First-principles data

## silicon-rich hydrogenated amorphous silicon nitride (SiN:H) with 13% H (modelled as Si52N56H16), reaction Si-Si + NH3 → Si-NH2 + H-Si of one molecule with one Si-Si bond, at one 2.36 Å bond picked as typical, with the attacked Si bonded to 1 H, 2 N and 1 Si, and the leaving Si to 3 N and 1 Si at angles of 104°, 107° and 116° to the bond
rev-vdW-DF2 on r2SCAN+rVV10 geometries results
remark: not checked against measurements; the glass is a bond-switching model
energy of the molecule beside the bond before it reacts (relative to the free gas and the empty glass): 0.97 eV

## the aqueous cleavage of the Si-H bond of Si(OSiH3)2(SiH3)-H (a cluster model of silicon's native oxide) by HF2⁻ with NH4⁺, 3 further explicit waters, etchant at 1 mol/L, its parts already together, associative path
ωB97M-V/C-PCM//B3LYP-D4 results
remark: this method missed its lab check; the change with temperature is unreliable
log10 of the Eyring rate per bond in s⁻¹ (80 °C, 1 mol/L of preassociated etchant): 1.1

## hexagonal vanadium aluminium carbide (P63/mmc), vacancy-mediated K diffusion, substituting for Al, as a complex with a vacant Al site
DFT-r2SCAN results
remark: this method missed its lab check; diffusion in real samples may be far faster
activation energy of diffusion with equilibrium vacancies (against bulk Al): 3.27 eV

## trigonal niobium subnitride (P-31m), vacancy-mediated Y diffusion, substituting for Nb, as a complex with a vacant Nb site
RPBE on r2SCAN geometries results
remark: not checked against measurements
solute-vacancy binding energy (positive if they attract): 0.13 eV

## the gas-phase protolysis SiH(N(CH3)2)3 + HCOOH → Si(N(CH3)2)3(OCHO) + H2
transition-state theory with Eckart tunneling on PBE0-D3(BJ)//ωB97X-D3(BJ) results
remark: the same calculation in ωB97M-V missed its lab check on rates
log10 of the rate constant in cm³ molecule⁻¹ s⁻¹ (100 °C, high-pressure limit): -30.1
log10 of the rate constant in cm³ molecule⁻¹ s⁻¹ (200 °C, high-pressure limit): -27.0
log10 of the rate constant in cm³ molecule⁻¹ s⁻¹ (300 °C, high-pressure limit): -25.0
log10 of the rate constant in cm³ molecule⁻¹ s⁻¹ (400 °C, high-pressure limit): -23.6

## anatase TiO2 co-doped with 1 Sc and 1 P on Ti sites per 16 formula units, lowest-energy configuration found, zero stress, space group P1
DFT-PBEsol results
remark: not checked against measurements
lowest zone-center optical phonon (48-atom cell, no LO-TO splitting): 43 cm-1
highest zone-center optical phonon (48-atom cell, no LO-TO splitting): 1002 cm-1

## Q³ α-cristobalite SiO2(101) surface (4.9 SiOH nm⁻²), band of the free O-H stretch of hydrogen-bonded OH2 bonded to Mg (one mode per cell) at the reacting site before the step Mg-O-H* + Hf(NMe2)4 → Mg-O-Hf(NMe2)3* + HNMe2 (earlier: MgCp2 binds at O-H and loses Cp as CpH, then H2O replaces the grafted group's Cp with OH, releasing CpH), 1.6 nm² per periodic cell
DFT-PBEsol results
remark: such values missed their lab check in r2SCAN+rVV10; other bonds also changed, which the equation doesn't show
harmonic wavenumber: 3741 cm-1

## pristine C54 TiSi2(001), surface Ti atom (bonded to H and 8 Si, and to C of the adsorbate; level with the adsorbate-free surface's top heavy atom) beside intact adsorbed dicobalt hexacarbonyl tert-butylacetylene, at a coverage of 0.64/nm²
r2SCAN ΔSCF on r2SCAN+rVV10 geometries results
remark: its lab check passed, but had no case like this; the thin slab distorts; the surface is metastable, as it has a lower form; partly dissociated, with a bond stretched by over 18%
core-level Ti 2p3/2 binding-energy shift (relative to the substrate's own line): 0.40 eV
initial-state part of the Ti 2p3/2 shift (relative to the substrate's own line): 0.53 eV
final-state (screening) part of the Ti 2p3/2 shift (relative to the substrate's own line): -0.13 eV

## interstitial O beneath the TiN(100) surface, weakest-bound of 7 O_ads per cell (9.8 nm⁻²) taken to its lowest-energy site with depth between 2.15 and 4.3 Å, the rest remaining O_ads
rev-vdW-DF2 results
remark: metastable, as a structure with a displaced host atom lies over 1 eV lower
largest displacement of a host atom (in the cell, from all its O atoms together): 0.92 Å
strain energy of the host lattice (in the cell, from all its O atoms together): 13.46 eV

## wurtzite-phase ZnO (0001) layer between two grounded Ti-terminated TiN (111) contacts, 8 cation planes thick, rock-salt TiN strained to fit the film, single domain, at the interface that the polarization points away from
r2SCAN+rVV10 results
remark: not checked against measurements; an interface reacted; the film reconstructed here
distance from the film's outermost cations to the electrode's first plane: 2.48 Å
buckling of the electrode's first plane: 0.07 Å
Bader charge of the nearer half of the electrode: 9.63 e/nm²
mean Bader charge of the film's outermost O: -1.32 e
greatest height of the film's O beyond its outermost cations: 1.15 Å

## hydroxylated α-Al2O3(0001), with 15.3 bridging OH per nm², reaction O-H* + Ta(NtBu)(NEt2)3 → O-Ta(NtBu)(NEt2)2* + HNEt2 (first ligand exchange), 1.37 nm² cell
HSE06-D3(BJ)//r2SCAN+rVV10 results
remark: not checked against measurements; includes a rearrangement after desorption
desorption energy of the gaseous product: -0.70 eV

## ZrSiO4 (I41/amd), Al on Si's site next to P on Si's site, charge 0, atom: Al with 4 O at 1.72 to 1.73 Å, part of the defect
r2SCAN ΔSCF results
remark: such values missed their lab check, which had only other elements
core-level Al 2p binding-energy shift (relative to Al on Si's site at charge -1): 0.26 eV
initial-state part of the Al 2p shift (relative to Al on Si's site at charge -1): 0.26 eV
final-state (screening) part of the Al 2p shift (relative to Al on Si's site at charge -1): 0.00 eV